Crystal; Functional; Remark; Result
Fm-3m LiBr(100) on I4/mmm BaO2(001); r²SCAN+rVV10; -; "work of separation W_sep 0.623 J m-2; shortest distance across the interface 2.10 angstrom; interface dipole potential 1.91 eV"
cubic CdSe(110)/cubic FeSi(110) stack; r²SCAN+rVV10; -; "work of separation W_sep 1.53 J m-2; shortest distance across the interface 2.43 angstrom; interface dipole potential -0.880 eV"
P63/mmc Ho(0001) on P63mc AlN(0001)B, fit 2; r²SCAN+rVV10; this method failed a lab check: work of separation; work of separation W_sep 3.43 J m-2
cubic LaRu2(100)/cubic NaCl(100) stack; r²SCAN+rVV10; this method failed a lab check: work of separation; work of separation W_sep 0.710 J m-2
F-43m ZnS(110) on C2/c SnNb2O6(100); r²SCAN+rVV10; -; "work of separation W_sep 0.376 J m-2; shortest distance across the interface 1.98 angstrom; interface dipole potential 1.47 eV"
P63/mmc MoTe2(0001) on Pnma PbBr2(001); r²SCAN+rVV10; -; "work of separation W_sep 0.255 J m-2; shortest distance across the interface 3.58 angstrom; interface dipole potential -0.00829 eV"
hexagonal Ti(0001)/B1 NaI(100) stack, lattice match 2; r²SCAN+rVV10; this method failed a lab check: work of separation; work of separation W_sep 0.691 J m-2
B1 KI(100)/cubic Cs2PtCl6(100) stack; r²SCAN+rVV10; -; "work of separation W_sep 0.138 J m-2; shortest distance across the interface 3.66 angstrom; interface dipole potential 0.452 eV"
α-W(110)/monoclinic SrAl4O7(001) stack; r²SCAN+rVV10; this method failed a lab check: work of separation; work of separation W_sep 2.07 J m-2
Fm-3m Cu(111) on Fm-3m Co2MnSi(111); r²SCAN+rVV10; -; "work of separation W_sep 3.76 J m-2; shortest distance across the interface 2.32 angstrom; contact potential 0.877 eV"
D88 Ti5Si3(0001)/hexagonal LiO(10-10) stack; r²SCAN+rVV10; this method failed a lab check: work of separation; work of separation W_sep 6.20 J m-2
cubic K2SnCl6(110)/tetragonal SnO2(110) stack; r²SCAN+rVV10; -; "work of separation W_sep 0.457 J m-2; shortest distance across the interface 2.64 angstrom; interface dipole potential -1.09 eV"
tetragonal Cr5B3(101)/tetragonal ZnP2(001) stack; r²SCAN+rVV10; this method failed a lab check: work of separation; work of separation W_sep 2.45 J m-2
Fm-3m Xe(100) on Pbcm CaNb2O4(100); r²SCAN+rVV10; -; "work of separation W_sep 0.218 J m-2; shortest distance across the interface 3.11 angstrom; interface dipole potential -1.13 eV"
Pm-3m CsCl(110) on R3m InGaZnO4(11-20); r²SCAN+rVV10; -; "work of separation W_sep 0.554 J m-2; shortest distance across the interface 2.45 angstrom; interface dipole potential -1.44 eV"
I-42d CuInS2(110) on Fm-3m K2Se(110); r²SCAN+rVV10; -; "work of separation W_sep 0.818 J m-2; shortest distance across the interface 2.63 angstrom; interface dipole potential 2.36 eV"
B1 MgO(100)/orthorhombic Pb2OClF(010) stack; r²SCAN+rVV10; -; "work of separation W_sep 0.292 J m-2; shortest distance across the interface 2.70 angstrom; interface dipole potential -0.124 eV"
trigonal GeO2(10-11)/cubic CaO(100) stack; r²SCAN+rVV10; -; "work of separation W_sep 1.23 J m-2; shortest distance across the interface 1.79 angstrom; interface dipole potential 2.35 eV"
Fm-3m NaCl(110) on Pnma LaGaO3(001), fit 2; r²SCAN+rVV10; -; "work of separation W_sep 0.959 J m-2; shortest distance across the interface 2.45 angstrom; interface dipole potential 0.190 eV"
hexagonal Ti(10-10)/monoclinic CaGa4O7(100) stack; r²SCAN+rVV10; this method failed a lab check: work of separation; work of separation W_sep 5.11 J m-2
cubic Si(100)/hexagonal ZnO(10-10) stack, lattice match 4; r²SCAN+rVV10; -; "work of separation W_sep 1.81 J m-2; shortest distance across the interface 1.72 angstrom; interface dipole potential 0.629 eV"
P42/mnm ZnF2(100) on P41212 TeO2(101); r²SCAN+rVV10; -; "work of separation W_sep 0.502 J m-2; shortest distance across the interface 2.00 angstrom; interface dipole potential 1.06 eV"
tetragonal PtS(112)/wurtzite-derived Zn2PN3(100) stack; r²SCAN+rVV10; -; "work of separation W_sep 0.964 J m-2; shortest distance across the interface 2.18 angstrom; interface dipole potential 0.721 eV"
body-centered cubic Na(100)/cubic NaBr(100) stack; r²SCAN+rVV10; this method failed a lab check: work of separation; work of separation W_sep 0.253 J m-2
cubic NaCl(100)/trigonal Si3N4(10-10) stack, lattice match 2; r²SCAN+rVV10; -; "work of separation W_sep 0.966 J m-2; shortest distance across the interface 2.10 angstrom; interface dipole potential -0.756 eV"
4H SiC(0001)A/trigonal HfS2(0001) stack; r²SCAN+rVV10; -; "work of separation W_sep 1.17 J m-2; shortest distance across the interface 1.73 angstrom; interface dipole potential -0.406 eV"
A15 W(110)/cubic Sc2O3(110) stack; r²SCAN+rVV10; this method failed a lab check: work of separation; work of separation W_sep 2.41 J m-2
cubic HfC(100)/B1 MgO(100) stack; r²SCAN+rVV10; this method failed a lab check: work of separation; work of separation W_sep 0.625 J m-2
cubic BaF2(110)/cubic InP(100) stack, lattice match 4; r²SCAN+rVV10; -; "work of separation W_sep 0.408 J m-2; shortest distance across the interface 2.26 angstrom; interface dipole potential -1.76 eV"
rhombohedral AlF3(01-12)/tetragonal Zr3GeO8(001) stack; r²SCAN+rVV10; -; "work of separation W_sep 1.39 J m-2; shortest distance across the interface 1.90 angstrom; interface dipole potential 2.95 eV"
face-centered cubic Au(100)/rhombohedral CuAlO2(01-12) stack; r²SCAN+rVV10; this method failed a lab check: work of separation; work of separation W_sep 1.06 J m-2
cubic NaBr(100)/rhombohedral Cs2O(10-14) stack, lattice match 2; r²SCAN+rVV10; -; "work of separation W_sep 0.375 J m-2; shortest distance across the interface 2.35 angstrom; interface dipole potential 2.54 eV"